1. H interstitial in amorphous In-Ga-Zn-O (In:Ga:Zn = 10:1:1), sample average: HISS + transition-state theory with r²SCAN prefactors (remark: a learned potential made the glass; the activation energy is too high, to judge by measurements) log10 D (cm²/s) at 100 °C, q = +1 -22.6, log10 D (cm²/s) at 200 °C, q = +1 -17.9, log10 D (cm²/s) at 300 °C, q = +1 -14.9, log10 D (cm²/s) at 400 °C, q = +1 -12.8
2. overlayer of CH on Si-terminated Mo3Si(110), in-plane cell area 1.35 nm²: r²SCAN+rVV10//rev-vdW-DF2 (remark: not checked against measurements) adlayer formation energy per adsorbate at 0.7/nm², with gaseous CH4 and H2 as reference states 1.47 eV, adlayer formation energy per adsorbate at 3.0/nm², with gaseous CH4 and H2 as reference states 1.46 eV, adlayer formation energy per adsorbate at 5.9/nm², with gaseous CH4 and H2 as reference states 1.49 eV, adlayer formation energy per adsorbate at 8.9/nm², with gaseous CH4 and H2 as reference states 1.58 eV, adlayer formation energy per adsorbate at 11.8/nm², with gaseous CH4 and H2 as reference states 1.66 eV
3. otherwise adsorbate-free Si(001)-(2×1) capped by one monolayer of Ge, reaction SiCl3* → SiCl2* + Cl* (decomposition of an adsorbed fragment; the group's Cl moves to a surface Ge atom that is two bonds from its site, and its Si atom bonds to a surface Ge atom that is two bonds from its site) at the two atoms of one dimer (Ge-SiCl3 and Ge-Cl), A = 2.36 nm² per surface cell: transition-state theory on HSE06-D3(BJ)//r²SCAN+rVV10 (remark: r2SCAN+rVV10 missed its lab check on barriers; a state with two lone dangling bonds may have a lower, spin-polarized form) common logarithm of the reaction rate constant over the barrier (s⁻¹) at T = 400 °C 3.3, common logarithm of the reaction rate constant over the barrier (s⁻¹) at T = 600 °C 5.6, common logarithm of the reaction rate constant over the barrier (s⁻¹) at T = 800 °C 7.0, common logarithm of the reaction rate constant over the barrier (s⁻¹) at T = 1000 °C 8.0
4. second transition state in the aqueous cleavage of the Si-O bond of SiF3-OAs(OH)2 (a cluster model of arsenic-doped oxide) by HF, 3 further explicit waters, etchant at 1 mol/L, associative path; at this point: Si-O forms: ωB97M-V/SMD//B3LYP-D4 WBI of the Si–O bond to the leaving group 0.62, q_IAO(central Si) 2.02 e, intrinsic atomic orbital (IAO) charge of the departing oxygen -0.91 e, Wiberg index of the developing Si···O bond 0.08
5. the reaction NH2N* → NH2* + N* on Rh(111): r²SCAN+rVV10//rev-vdW-DF2 (remark: not checked against measurements; the slab's lower magnetic state isn't used) ΔEr (each adsorbed species calculated separately) -1.26 eV
6. CO adsorbed on hydroxylated β-Ga2O3(010), with 5.8 terminal OH and 5.8 bridging OH per nm², coverage 0.73 per nm², intact: HSE06-D3//r²SCAN+rVV10 (remark: not checked against measurements) ΔE_ads (negative means binding) -0.26 eV
7. a-InGaZnO (In:Ga:Zn = 2:1:2), In atom (neighbours O at 2.11, 2.16, 2.16, 2.33 and 2.37 Å; H at 1.81 Å; nearest metal Zn at 3.00 Å; 1.81 Å from the defect) at interstitial H (charge -1; as H on metal; nearest metals In at 1.8 Å, In at 2.0 Å, In at 3.0 Å, Ga at 3.0 Å and Zn at 3.2 Å): DFT (r2SCAN) (remark: such values missed their lab check, which had only other elements; a learned potential made the glass; usually not the lowest form at this charge) nuclear quadrupole interaction constant C_Q(¹¹⁵In) 335 MHz, ηQ 0.85
8. Au segregated at the Σ5 (210)[001] symmetric tilt grain boundary in fcc Cu, 1 solute atom per 0.86 nm²: DFT-PBEsol (remark: only its sign in r2SCAN was checked against measurements) change in Griffith work of interfacial separation per solute atom (Rice-Wang, negative if embrittling), solute at the energetically preferred site on either fracture surface 0.01 eV
9. the gas-phase dissociative electron attachment e⁻ + mmp → CH3OCH2C(O)CH3 + CH3⁻, parent molecule: 1-methoxy-2-methyl-2-propoxyl radical: CCSD(T)//ωB97X-D3(BJ) (remark: not checked against measurements) Eth (thermochemical, 0 K) 0.13 eV
10. Ru(0001) with 6.0 Cl per nm² on its terrace, etch step *RuO3 + *Cl → RuO3Cl(g) (the Ru is an adatom, and takes Cl from the terrace), 1.01 nm² cell: r²SCAN+rVV10 (remark: the open-shell product is less sure) ZPE correction to the reaction energy with products fully separated -0.04 eV
11. hexagonal GaN, (B_Ga–Li_i) defect complex, most stable geometry for each charge state: hybrid DFT (HSE06) (remark: not checked against measurements) change in charged-state formation energy at EF = VBM, q = +1, hydrostatic ΔV/V = -1.5% -160 meV, change in charged-state formation energy at EF = VBM, q = +1, hydrostatic ΔV/V = +1.5% 152 meV, formation energy at -2% (001) biaxial strain relative to the unstrained crystal, charge state +1, Fermi level at the valence band maximum -293 meV, formation energy at +2% (001) biaxial strain relative to the unstrained crystal, charge state +1, Fermi level at the valence band maximum 386 meV, E_form(ε = -1%) − E_form(ε = 0), uniaxial σ ∥ [100], q = +1, EF = EV, lowest-energy orientation -14 meV, E_form(ε = +1%) − E_form(ε = 0), uniaxial σ ∥ [100], q = +1, EF = EV, lowest-energy orientation 73 meV
12. CF2 adsorbed on single-layer WSe2 without a substrate, molecular adsorption, coverage 0.66 nm⁻²: ωB97M-V//r²SCAN+rVV10 (remark: not checked against measurements) ΔE_ads (negative means binding) -0.16 eV